{"formula": "silicon (Si)", "case": "Sc_Si, q = +1, Sc displaced from the lattice site after relaxation", "xc": "DFT-HSE06", "remark": "rough, as its electronic state depends on the k-points; rough, as it relaxed to another structure than r2SCAN's; that move may be an artifact of one k-point; rough, as its distortion may be an artifact of one k-point", "on-site spring constant k_min of scandium in the most compliant direction [eV/Å²]": 4.9, "on-site force constant of Sc along the intermediate principal axis [eV/Å²]": 6.7, "largest eigenvalue of the on-site force-constant matrix of Sc [eV/Å²]": 12.5}